Task: estimate the r²SCAN+rVV10 result for a shorted capacitor of wurtzite Al0.67Sc0.33N (0001) on Al(111) and under Ru(0001) (8 cation planes thick, ordered alloy with zigzag chains of the rarer cation, fcc Al and hcp Ru strained to fit the film, abrupt single-domain model, polarized toward the top interface) (remark: not checked against measurements; an electrode reconstructed).
Answer: electric field across the film thickness (negative when opposing the polarisation) 4.3 MV/cm

Task: estimate the RPBE on r²SCAN+rVV10 geometries result for polar o-phase (Pca21) Hf$_{0.5}$Zr$_{0.5}$O$_2$(001) with RuAl(110) top and bottom contacts shorted together (8 cation planes thick, ordered alloy, CsCl-type RuAl strained to fit the film, abrupt single-domain model, polarization counted from cubic fluorite, with 1/2 O removed and 1/2 F added for each outermost cation at its top interface, polarized away from the top interface) (remark: not checked against measurements).
Answer: electric field across the film thickness (negative when opposing the polarisation) 1.0 MV/cm

Task: estimate the RPBE on r²SCAN+rVV10 geometries result for the TiN/o-HfO$_2$/TiN stack in short circuit ((001)-oriented Pca2_1 film, Ti-terminated (111) electrodes) (8 cation planes thick, rock-salt TiN strained to fit the film, abrupt single-domain model, polarization counted from cubic fluorite, with 1 O added for each outermost cation at its top interface, polarized away from the top interface) (remark: not checked against measurements).
Answer: electric field across the film thickness (negative when opposing the polarisation) -1.3 MV/cm

Q: What does r²SCAN+rVV10 give for a shorted capacitor of tetragonal (P4mm) PbZr0.5Ti0.5O3 (001) between Ir-ended IrAl(001) electrodes (17 cation planes thick, ending in (Zr,Ti)O2, ordered alloy, CsCl-type IrAl strained to fit the film, abrupt single-domain model) (remark: not checked against measurements; the electrode is strained by up to 5.7%; sensitive to the k-mesh; carriers spilled into the film in r2SCAN+rVV10, so barriers and fields reflect a pinned band edge, not the interface)?
A: The electric field across the film thickness (negative when opposing the polarisation) is -4.1 MV/cm.

Task: estimate the LDA on r²SCAN+rVV10 geometries result for the HfN/o-HfO$_2$/HfN stack in short circuit ((001)-oriented Pca2_1 film, N-terminated (111) electrodes) (8 cation planes thick, rock-salt HfN strained to fit the film, abrupt single-domain model, polarization counted from cubic fluorite) (remark: not checked against measurements; the electrode is strained by up to 5.8%; an electrode reconstructed).
Answer: electric field across the film thickness (negative when opposing the polarisation) 1.7 MV/cm

Task: estimate the r²SCAN+rVV10 result for the TiN/o-Hf$_{0.5}$Zr$_{0.5}$O$_2$/TiN stack in short circuit ((001)-oriented Pca2_1 film, Ti-terminated (111) electrodes) (8 cation planes thick, ordered alloy, rock-salt TiN strained to fit the film, abrupt single-domain model, polarization counted from cubic fluorite, with Zr in place of all the outermost cations at its top interface, polarized away from the top interface) (remark: not checked against measurements; the film became distorted at an interface).
Answer: electric field across the film thickness (negative when opposing the polarisation) -3.4 MV/cm

Q: What does LDA on r²SCAN+rVV10 geometries give for a wurtzite Al$_{0.86}$B$_{0.14}$N(0001) slab between two MoSi$_2$(110) contacts held at equal potential (8 cation planes thick, ordered alloy with zigzag chains of the rarer cation, tetragonal MoSi2 strained to fit the film, abrupt single-domain model) (remark: not checked against measurements; an electrode reconstructed)?
A: The electric field across the film thickness (negative when opposing the polarisation) is -2.1 MV/cm.

Q: What does r²SCAN+rVV10 give for a shorted capacitor of polar (Pca21) Hf0.5Zr0.5O2 (001) between Mo(110) electrodes (8 cation planes thick, ordered alloy, bcc Mo strained to fit the film, abrupt single-domain model, polarization counted from cubic fluorite, with Nb in place of the metal of the electrode's first plane at its top interface, polarized away from the top interface) (remark: not checked against measurements)?
A: The electric field across the film thickness (negative when opposing the polarisation) is 3.3 MV/cm.

Task: estimate the RPBE on r²SCAN+rVV10 geometries result for a shorted MIM capacitor with a wurtzite Al$_{0.67}$Sc$_{0.33}$N(0001) dielectric and Mo(110) electrodes (8 cation planes thick, ordered alloy with zigzag chains of the rarer cation, bcc Mo strained to fit the film, abrupt single-domain model, with Ru in place of the metal of the electrode's first plane at its top interface, polarized toward the top interface) (remark: not checked against measurements; an electrode reconstructed).
Answer: electric field across the film thickness (negative when opposing the polarisation) 1.5 MV/cm

Q: What does r²SCAN+rVV10 give for a short-circuited metal-insulator-metal stack of Pt(110), monoclinic P21/c ZrO$_2$(001) and Pt(110) (8 cation planes thick, clamped to the polar phase's lattice, twofold axis a along the polar phase's long axis, fcc Pt strained to fit the film, abrupt single-domain model) (remark: not checked against measurements; the electrode is strained by up to 5.3%; an electrode reconstructed)?
A: The magnitude of E$_⊥$ in the film is 0.9 MV/cm.

Q: What does LDA on r²SCAN+rVV10 geometries give for a ferroelectric Pca2_1 ZrO$_2$(001) film sandwiched between W(110) electrodes under short-circuit conditions (8 cation planes thick, bcc W strained to fit the film, abrupt single-domain model, polarization counted from cubic fluorite, with 1/2 N added for each outermost cation at its top interface, polarized away from the top interface) (remark: not checked against measurements)?
A: The electric field across the film thickness (negative when opposing the polarisation) is 2.0 MV/cm.

Q: What does r²SCAN+rVV10 give for a shorted capacitor of wurtzite Ga0.67Sc0.33N (0001) between Ta-ended TaC(111) electrodes (8 cation planes thick, ordered alloy with zigzag chains of the rarer cation, rock-salt TaC strained to fit the film, abrupt single-domain model) (remark: not checked against measurements)?
A: The electric field across the film thickness (negative when opposing the polarisation) is -4.5 MV/cm.

Task: estimate the LDA on r²SCAN+rVV10 geometries result for a shorted capacitor of wurtzite Al0.67Sc0.33N (0001) on Mo(110) and under Ru(0001) (8 cation planes thick, ordered alloy with zigzag chains of the rarer cation, bcc Mo and hcp Ru strained to fit the film, abrupt single-domain model, polarized away from the top interface) (remark: not checked against measurements).
Answer: electric field across the film thickness (negative when opposing the polarisation) -1.1 MV/cm

Task: estimate the RPBE on r²SCAN+rVV10 geometries result for a wurtzite Al$_{0.67}$Sc$_{0.33}$N(0001) film sandwiched between Ti-terminated TiN(111) electrodes under short-circuit conditions (8 cation planes thick, ordered alloy with zigzag chains of the rarer cation, rock-salt TiN strained to fit the film, single domain, with Y in place of all the outermost cations at its top interface, polarized toward the top interface) (remark: not checked against measurements; the electrode is strained by up to 5.6%; an interface reacted).
Answer: electric field across the film thickness (negative when opposing the polarisation) 1.6 MV/cm

Q: What does TASK on r²SCAN+rVV10 geometries give for a ferroelectric Pca2_1 Hf$_{0.5}$Zr$_{0.5}$O$_2$(001) film sandwiched between W(110) electrodes under short-circuit conditions (8 cation planes thick, ordered alloy, bcc W strained to fit the film, abrupt single-domain model, polarization counted from cubic fluorite) (remark: not checked against measurements)?
A: The electric field across the film thickness (negative when opposing the polarisation) is 2.9 MV/cm.

Task: estimate the PBEsol on r²SCAN+rVV10 geometries result for tetragonal (P4mm) PbZr$_{0.5}$Ti$_{0.5}$O$_3$(001) sandwiched between short-circuited Ag(001) electrodes (16 cation planes thick, ending in (Zr,Ti)O2 below and PbO above, ordered alloy, fcc Ag strained to fit the film, single domain, polarized toward the top interface) (remark: not checked against measurements; sensitive to the k-mesh).
Answer: electric field across the film thickness (negative when opposing the polarisation) -2.1 MV/cm